Computed values

Task: estimate the optB88-vdW//rev-vdW-DF2 result for CH2CN(ads) → CHCN(ads) + H(ads) on the Ni(111) surface (remark: not checked against measurements).
Answer: reaction energy with each species adsorbed separately 0.18 eV

Task: estimate the CCSD(T)//ωB97X-D3(BJ) result for the gas-phase dissociation MeOH → CH3 + OH (parent molecule: methanol) (remark: not checked against measurements).
Answer: bond dissociation energy (BDE) at 0 K 3.86 eV

Q: What does r2SCAN+rVV10 give for one Ti atom on suspended single-layer 1H-MoS2 with two adjacent S2 double vacancies, each an empty column (in its adsorbed configuration) (remark: this method missed its lab check)?
A: The distance from the sheet's mid-plane is 1.74 angstrom.

Task: estimate the optB86b-vdW on r2SCAN geometries result for Zn migration by the vacancy mechanism in CuAl2 in I4/mcm (on Al's site, paired with a vacancy of Al) (remark: not checked against measurements).
Answer: binding energy of the solute–vacancy pair (positive values mean binding) 0.16 eV